DFT results

| formula | system | theory | remark | result |
|---|---|---|---|---|
| P21/c Hf0.5Zr0.5O2 with 6.25% of the cations replaced by Ge | epitaxially strained to the (001) plane of the polar phase at -3% biaxial strain, in its own lowest-energy orientation, single Hf15Zr15Ge2O64 SQS | HSE06 on r²SCAN+rVV10 geometries | not checked against measurements | calculated band gap (counting any defect levels) 5.16 eV |
| otherwise hydrogen-covered 4H-SiC(11-20) | reaction NH2* → NH* + H* (decomposition of an adsorbed fragment; the group's H moves to a surface C atom that is bonded to its site) at two bonded surface atoms (Si-NH2 and bare C), 1.07 nm² supercell | transition-state theory on rev-vdW-DF2//r²SCAN+rVV10 | r2SCAN+rVV10 missed its lab check on barriers | log10 of the rate constant of crossing the barrier in s⁻¹ (1100 °C) 5.6; log10 of the rate constant of crossing the barrier in s⁻¹ (1350 °C) 6.7; log10 of the rate constant of crossing the barrier in s⁻¹ (1600 °C) 7.5 |
| amorphous GaZnO_x (Ga/Zn = 1/1) | Zn atom (bonded to 4 O; 2.28 Å from the defect) at interstitial H (charge +1; as a hydroxyl; nearest metals Ga at 2.3 Å, Zn at 2.3 Å, Ga at 2.4 Å, Ga at 2.6 Å and Zn at 2.8 Å) | LAK on r²SCAN geometries | such values missed their lab check; a learned potential made the glass; the sign means little, as η is near 1 | quadrupole coupling C_Q of ⁶⁷Zn 15.8 MHz |
| Cl-passivated Si(001)-(2×1) | reaction GeH4(g) + Cl* → GeH3* + HCl(g) (exchange with a surface group; the two bonds swap partners) at a surface Ge atom next to Si, 2.36 nm² supercell | rev-vdW-DF2//r²SCAN+rVV10 | not checked against measurements | adsorption energy before reaction (negative if bound) -0.13 eV; reaction energy (from the separated reactants to the separated products) 0.07 eV; reaction energy (from the separated reactants to the adsorbed products, before desorption) 0.24 eV |
| amorphous SiO2 with 4.1 OH per nm² | band of the O-H stretch of hydrogen-bonded OH bonded to Si (the higher in wavenumber of 2 such; one mode per cell) at the reacting site after the step O-H* + O-Hf(C5H5)(NMe2)2* → (O)2Hf(C5H5)(NMe2)* + HNMe2 (earlier: HfCp(NMe2)3 binds at O-H and loses NMe2 as HNMe2), 1.5 nm² cell | DFT (PBEsol) | not checked against measurements; one small patch, and a learned potential made the glass; the product may have lower forms; rough, from few k-points | infrared intensity (per cell, summed over both in-plane directions) 2000 km/mol |
| amorphous InZnO_x (In/Zn = 1/3) | Zn atom (bonded to 5 O; 2.28 Å from the defect) at interstitial H (charge +1; as a hydroxyl; nearest metals Zn at 2.2 Å, Zn at 2.3 Å, In at 2.7 Å, In at 2.8 Å and Zn at 2.9 Å) | HSE06 on r²SCAN geometries | such values missed their lab check; a learned potential made the glass | quadrupole coupling C_Q of ⁶⁷Zn 17.6 MHz |
| N_O in amorphous In-Ga oxide (In:Ga = 1:2) | O site, originally CN = 3 with r(O–Ga) = 1.84, 1.88 Å and r(O–In) = 2.17 Å, EC − EF = 0, w.r.t. ½N2 and ½O2 | HISS | a learned potential made the glass; not checked against measurements, and a related check on crystals missed; one site in one model | formation energy (charge -1) 3.64 eV |
| amorphous InZnO_x (In/Zn = 5/1) | O atom (bonded to 3 In; 2.98 Å from the defect) at an O vacancy holding one H (charge +1; as H on metal; the missing O was bonded to 1 In and 2 Zn; nearest metals In at 1.8 Å, Zn at 2.1 Å, Zn at 2.7 Å, In at 3.6 Å and In at 3.6 Å) | DFT (r2SCAN) | such values missed their lab check; a learned potential made the glass | quadrupole coupling C_Q of ¹⁷O 5.58 MHz; field-gradient asymmetry η 0.35 |